Calculated properties

crystal, symmetry, case, functional, result
Hf2CuSi4, Cmcm, (111) surface, r2SCAN+rVV10, work function 4.33 eV
chalcopyrite ZnGeP2, I-42d, "temperature: 300, bands: hse06, carriers: holes, doping: 19", strained cells' stresses (r2SCAN), "longitudinal modulus, as AMSET was given it 158 GPa"
Ti5InAl4, P4/mmm, (105) surface, r2SCAN meta-GGA, surface energy 1.72 J/m²
Sn2Se3 (tin selenide), Pnma, -, strained cells' stresses (r2SCAN+rVV10), "longitudinal modulus, as AMSET was given it 48 GPa"
Lu3Ni6Al2, Im-3m, -, r2SCAN meta-GGA, density 9.28 g/cm³; energy above competing phases -35 meV/atom; cohesive energy 4.96 eV/atom; states at Fermi level 0.47 per eV per atom
intermetallic ScAu3, Pmmn, -, r2SCAN meta-GGA, volume 17.9 Å³ per atom
Ba7ZrN6 (barium zirconium nitride), Pbcn, -, r2SCAN meta-GGA, net moment 0.00 μB per atom
intermetallic Fe13Rh3, P4/mmm, -, r2SCAN meta-GGA, volume 12.4 Å³ per atom
HfTe (hafnium telluride), P4/nmm, -, r2SCAN meta-GGA, volume 25.8 Å³ per atom
Ba4SnSb (barium tin antimonide), I4mm, -, r2SCAN meta-GGA, volume 44.6 Å³ per atom
cubic NiO, -, -, "harmonic phonons in HSE06 (as a correction to r2SCAN's, with PBEsol+U's Born charges)", root-mean-square displacement of O along one axis at 298 K by HSE06 0.068 Å; mean frequency of O's phonons by HSE06 416 cm⁻¹
Gd(OH)3, P6_3/m, -, "r2SCAN with the gap of HSE06, with independent particles", film's extinction coefficient k at 193 nm 0.17; film's refractive index n at 193 nm 2.12
Th2N2S, P-3m1, -, HSE06 hybrid DFT, calculated band gap 2.42 eV
MgSn2As2 (magnesium tin arsenide), Cmc2_1, -, r2SCAN+rVV10, volume 26.4 Å³ per atom
ZnGaAlTe4, I-4, -, HSE06 hybrid DFT, calculated band gap 1.87 eV
Mn2In2O7, Fd-3m, -, HSE06 hybrid DFT, calculated least direct gap 3.13 eV; calculated band gap with spin-orbit coupling 2.63 eV